formula & case & functional & remark & result \\
\hline
one Ti atom occupying the Si lattice site 5.1 Å below the Si/Ti-terminated (0001) face of Ti5Si3 & - & BEEF-vdW on rescaled rev-vdW-DF2 geometries & the same calculation in rev-vdW-DF2 missed its lab check on pure metals & E_f(Ti_Si) with respect to solid Ti and Si 3.03 eV \\
Br_Ni in NiSi(010) (Ni/Si-terminated, site depth 5.0 Å) & b < a < c setting & r2SCAN+rVV10 on rescaled rev-vdW-DF2 geometries & the same calculation in rev-vdW-DF2 missed its lab check on pure metals; metastable, as a structure with a displaced host atom lies lower & E_sub (Br from HBr(g) − ½ H2(g), Ni to FM bulk Ni) 6.01 eV \\
single O impurity on a subsurface Ni site 2.0 Å deep in ferromagnetic Ni(111) & O shifts off the site during geometry optimization & RPBE on rescaled rev-vdW-DF2 geometries & the same calculation in rev-vdW-DF2 missed its lab check on pure metals; metastable, as the impurity lies over 1 eV lower away from the site & O-for-Ni replacement energy (reservoirs: gaseous H2O minus H2, ferromagnetic bulk Ni) 3.12 eV; segregation energy ΔE_seg referenced to a like site 4.0 Å beneath the surface (negative values favour this site) -0.23 eV \\
P in place of one Si atom 3.1 Å below the Si-terminated C54-TiSi2(111) surface & axes a < b < c & rev-vdW-DF2 & this method missed its lab check on pure metals; the clean surface is partly reconstructed & ΔE_sub (P from PH3(g) − 3/2 H2(g), Si to Si(s)) -0.62 eV; segregation energy ΔE_seg referenced to a like site 4.4 Å beneath the surface (negative values favour this site) 0.03 eV \\
O-doped stepped Ir(211) (one substitutional dopant in the top plane) & O shifts off the site during geometry optimization & r2SCAN+rVV10 on rescaled rev-vdW-DF2 geometries & the same calculation in rev-vdW-DF2 missed its lab check on pure metals & substitutional formation energy E_f (μ_O from gaseous H2O minus H2, μ_Ir from bulk solid Ir) 0.56 eV; segregation energy ΔE_seg referenced to a like site 4.6 Å beneath the surface (negative values favour this site) -3.63 eV \\
substitutional B at the Si site 3.8 Å below the Co/Si-terminated CoSi2(110) surface & - & r2SCAN+rVV10 on rescaled rev-vdW-DF2 geometries & the same calculation in rev-vdW-DF2 missed its lab check on pure metals & ΔE_sub (B from BH3(g) − 3/2 H2(g), Si to Si(s)) 0.49 eV \\
MnP-type RhSi(011) slab with one P-for-Si substitution 1.4 Å from its Si-terminated surface & b < a < c setting & rev-vdW-DF2 & this method missed its lab check on pure metals & ΔE_sub (P from PH3(g) − 3/2 H2(g), Si to Si(s)) -0.32 eV; segregation energy ΔE_seg referenced to a like site 4.2 Å beneath the surface (negative values favour this site) -0.16 eV \\
S_Mo in Mo(110) (site depth 4.4 Å) & - & rev-vdW-DF2 & this method missed its lab check on pure metals & substitutional formation energy E_f (μ_S from gaseous H2S minus H2, μ_Mo from bulk solid Mo) 0.92 eV \\
N_Ru in Ru(10-11) (site depth 0.3 Å) & N shifts off the site during geometry optimization & RPBE on rescaled rev-vdW-DF2 geometries & the same calculation in rev-vdW-DF2 missed its lab check on pure metals & ΔE_sub (N from NH3(g) − 3/2 H2(g), Ru to Ru(s)) 1.46 eV; segregation energy ΔE_seg referenced to a like site 4.4 Å beneath the surface (negative values favour this site) -2.83 eV \\
Al in place of one Sc atom 2.6 Å below the Al/Sc-terminated Al3Sc(111) surface & - & BEEF-vdW on rescaled rev-vdW-DF2 geometries & the same calculation in rev-vdW-DF2 missed its lab check on pure metals & E_f(Al_Sc) with respect to solid Al and Sc 2.15 eV; segregation energy ΔE_seg referenced to a like site 4.9 Å beneath the surface (negative values favour this site) -0.44 eV \\
substitutional Ti on one Al site 4.0 Å below the Al-terminated Al3Ta(110) surface & - & RPBE on rescaled rev-vdW-DF2 geometries & the same calculation in rev-vdW-DF2 missed its lab check on pure metals & E_f(Ti_Al) with respect to solid Ti and Al 0.27 eV \\
one W atom filling a single Si vacancy in the top atomic layer of the Si-terminated (10-12) facet of NbSi2 & W shifts off the site during geometry optimization & RPBE on rescaled rev-vdW-DF2 geometries & the same calculation in rev-vdW-DF2 missed its lab check on pure metals & E_f(W_Si) with respect to solid W and Si 2.96 eV; segregation energy ΔE_seg referenced to a like site 4.1 Å beneath the surface (negative values favour this site) 0.61 eV \\